- monoclinic Cd1 Hg2 Te3 (Cc), electron carriers: HSE06 + spin-orbit coupling highest power factor over relaxation time (300 K) 0.52 ×10¹⁰ W/(m K² s), highest power factor over relaxation time (600 K) 1.7 ×10¹⁰ W/(m K² s), highest power factor over relaxation time (900 K) 3.4 ×10¹⁰ W/(m K² s)